Computed values

Within r2SCAN+rVV10 shifted to the HSE06 gap, Tb4N2Te3 in Pnna (remark: 4f levels left out) is found to have a calculated excess of the optical onset over the energy gap of 0.36 eV, a direct absorption onset at α = 10 μm⁻¹ of 2.90 eV, an α at 589 nm (direct transitions only) of 0.00 per μm and an ideal solar cell efficiency for a 0.5 μm thick absorber with direct absorption only of 12.3 %.

Tl3Se2S in Immm was studied in r2SCAN+rVV10, where its calculated band gap with SOC equals 0.00 eV.

BaCu2Zn in R3m was studied in DFT (r2SCAN), where its imaginary part of the dielectric constant due to interband transitions at 0.5 eV equals 44, its imaginary part of the dielectric constant due to interband transitions at 0.75 eV equals 47, its imaginary part of the dielectric constant due to interband transitions at 1 eV equals 25, its imaginary part of the dielectric constant due to interband transitions at 1.25 eV equals 20, its imaginary part of the dielectric constant due to interband transitions at 1.5 eV equals 13 and its imaginary part of the dielectric constant due to interband transitions at 2 eV equals 11.

Zr2CrNiIr2Al2 in P-4m2 was studied in DFT (r2SCAN), where its Bader partial charge averaged over Zr sites equals 1.58 e, its Bader partial charge averaged over Cr sites equals 0.24 e, its Bader partial charge averaged over Ni sites equals -0.62 e, its Bader partial charge averaged over Ir sites equals -2.87 e and its Bader partial charge averaged over Al sites equals 1.48 e.